Compound, Space group, System, Method, Remark, Result
CBrAs, "R3m, #160", "(0001) biaxial strain, ε = -1.5%", r2SCANh, -, calculated energy band gap 3.85 eV
GaBAs2, "P-4m2, #115", -, DFT (PBEsol), -, Debye temperature derived from elastic moduli 445.8 K
PbCuAsS4, "C2, #5", -, SevenNet-0 (machine-learned potential), doubtful: it relaxed to a cell whose proportions differ from the given one's by over 8%, highest zone-center phonon frequency of the computed cell 363.1 1/cm; total energy minus that of the I-4 configuration in which 100% of pairs are unlike 6.401 meV/atom
Mg2Zn2SSe3, "R3m, #160", -, HSE06 hybrid DFT, -, calculated Eg^dir 2.737 eV
Co7Sn, Fm-3m, -, SCAN, -, net magnetization 1.36 μB per atom
Ba2PdAu3Ga4, "P-4m2, #115", -, HSE06 hybrid DFT, -, lowest zone-center optical phonon frequency (negative if imaginary) 25.60 1/cm
NbAg3, "Fm-3m, #225", -, r2SCAN meta-GGA, -, density 10.01 g/cm^3; average nearest-neighbor distance 2.821 Å; a-axis length 6.515 Å; avg. NN distance at the Ag site (12 neighbors) 2.966 Å
HfSn2PtS8, P3m1, "+3.6% biaxial strain in the (0001) plane, other dimensions held", B1WC, -, absorption edge at α = 10 μm⁻¹ 2.264 eV; reflectance R at λ = 589 nm 30.13 %; index of refraction at 589 nm 3.429; absorption index k at 589 nm 0.122; index of refraction at 193 nm 2.541; absorption index k at 193 nm 1.841
Se2S, "P21, #4", "-3.6% (001) biaxial strain, out-of-plane dimension fixed", HSE06+D3, doubtful, me* 0.51 mₑ
Lu4SiGeS2, "Cmmm, #65", -, PET-MAD-S 1.6 (machine-learned potential), -, bulk modulus 87 GPa
Pb5CdSn2S8, "Cm, #8", -, DFT (PBEsol), -, volume 24.4 Å^3/atom
HfIrSn, "F-43m, #216", -, mBEEF, -, DOS within ~0.2 eV of EF 1.272 states/eV per atom; ⟨vF⟩ 2.705 10⁵ m/s; energy per atom referenced to the P-62m structure -47.16 meV/atom
Si3Mo2C2N3, "R3m, #160", P = 16 GPa, r2SCAN meta-GGA, -, DOS within ~0.2 eV of EF 0.193 states/eV per atom
IrCoAl2, "P4/mmm, #123", "(001) biaxial strain, ε = +3%", r2SCAN meta-GGA, doubtful, strain energy 27.16 meV/atom
HfV2SnS8, "P2/m, #10", magnetic ordering: ferromagnetic, r2SCAN meta-GGA, -, net magnetization 0.17 μB per atom
ScTiPbN, "P63mc, #186", -, r2SCAN+SOC, -, calculated energy band gap 0.00 eV